DFT results

Crystal, Method, Maximum absolute site-projected moment within Ni spheres [μB]
bixbyite Ni₂O₃, hybrid DFT (HSE06), 1.22